Simulation summary

Q: What does r²SCAN+rVV10//rev-vdW-DF2 give for Al(acetylacetonate)(CH₃)₂/RuAl(110) (Al/Ru-terminated) (acac: acetylacetonate) (remark: the same calculation in rev-vdW-DF2 missed its lab check on binding energies; the slab's lower magnetic state isn't used)?
A: The Gibbs free energy change on adsorption (harmonic) at 200 °C and 10 Pa is -1.09 eV, the Gibbs free energy change on adsorption (harmonic) at 300 °C and 10 Pa is -0.75 eV and the Gibbs free energy change on adsorption (harmonic) at 400 °C and 10 Pa is -0.42 eV.

Q: What does RPBE//rev-vdW-DF2 give for atomic Cl adsorbate on the Ni<sub>2</sub>Al<sub>3</sub>(10-11) surface with Al termination (remark: the same calculation in rev-vdW-DF2 missed its lab check on binding energies)?
A: The Gibbs free energy change on adsorption (harmonic) at 200 °C and 10 Pa is -3.01 eV, the Gibbs free energy change on adsorption (harmonic) at 300 °C and 10 Pa is -2.81 eV and the Gibbs free energy change on adsorption (harmonic) at 400 °C and 10 Pa is -2.60 eV.